DFT results

At the GGA-PBEsol level, AgBi3S6 (P-1) (+1.6% uniaxial strain along [010]) shows a lowest optical phonon at the zone centre (negative if imaginary) of 27.68 cm⁻¹. According to GGA-PBEsol, Ca₂OTe (P4/nmm) has an energy of formation of -2.3 eV per atom. According to PET-OMat-S (machine-learned potential), AgAu₄ (I4/mmm) (remark: without LO-TO splitting) has a top optical phonon of 143 cm⁻¹. According to r²SCAN+D3(BJ)-ATM+SOC, β-NOTa ((010) biaxial strain, ε = +0.8%) has an energy relative to the unstrained cell of 2.219 meV/atom and a mean in-plane stress, positive in tension of 4.158 GPa. According to rSCAN, Be₃HgTe₆Zn₂ (P3m1) (remark: doubtful: it includes the strain energy of another functional's geometry) has an energy of formation of -0.4 eV per atom. At the GGA-PBEsol level, InAl3P2Sb2 (Cm) (-2% biaxial strain in the (001) plane) shows a calculated band gap of 0.7 eV. According to r²SCAN, Al2NP (P3m1) (-0.5% biaxial strain in the (0001) plane) has a calculated smallest direct gap of 0.163 eV. According to GGA-PBEsol, BiHgSb (P3m1) has a calculated band gap of 0.0 eV. According to PBEsol+DMFT, GePd (P2₁3) has a largest lasting moment of a d shell in the paramagnet of 0.022 μB, a largest instantaneous moment of a d shell of 0.758 μB and a mass enhancement of the quasiparticles of 1.016. According to optB88-vdW, Al₃B₂Ga₂P₇ (R3m) has a calculated smallest direct gap of 1.056 eV. According to r²SCAN, L12 CrNi₃ (+2% axial strain in the [001] direction) has a density of states within about 0.2 eV of the Fermi level of 1.055 states/eV per atom, a mean Fermi velocity of 2.161 10⁵ m/s, a spin polarisation near the Fermi level of 80.38 %, a largest spin moment on one atom of 2.679 μB, an energy relative to the unstrained cell of 1.752 meV/atom and a uniaxial stress, positive in tension of 2.942 GPa. According to HSE12, AuBaGe₃ (I4mm) has a density of states within about 0.2 eV of the Fermi level of 0.173 states/eV per atom.